DFT results

| Crystal | Space group | Method | Gain of a non-collinear order over the lowest collinear one [meV per magnetic atom] | Gain of a non-collinear order with the crystal held [meV per magnetic atom] | Gain of a non-coplanar order over the lowest flat or collinear one [meV per magnetic atom] | Gain of the lowest order found, collinear or not, over the try's own [meV per magnetic atom] | Net moment per magnetic atom with spins free to turn [μB] | Magnetisation with spins free to turn [T] |
|---|---|---|---|---|---|---|---|---|
| tetragonal NaMn2Ge2 | I4/mmm | r2SCAN | 0.0 | 0.0 | 0.0 | 0.0 | 0.00 | 0.00 |
| rhombohedral Ni3SiO6 | R3 | r²SCAN+U | 0.0 | 0.0 | 0.0 | 0.0 | 2.00 | 0.52 |
| orthorhombic CsK2Fe8Te8 | Immm | r2SCAN | 0.0 | 0.0 | 0.0 | 0.0 | 0.00 | 0.00 |